Computed values

At the r2SCAN+rVV10 level, a single Mo adatom on Cu(100) with Ir in a quarter of its top layer (remark: not checked against measurements; a lower route may have been missed; the adatom is metastable, as it's lower once it enters or rearranges the surface; functionals disagree on its spin; the added element's arrangement is assumed) shows an Ea for hopping along the fast-diffusion direction of 0.927 eV and an activation energy for adatom exchange with a surface atom of 0.443 eV.
According to r2SCAN+rVV10, an Ag adatom on W(110) (remark: this method missed its lab check on barriers) has an Ea for hopping along the fast-diffusion direction of 0.214 eV.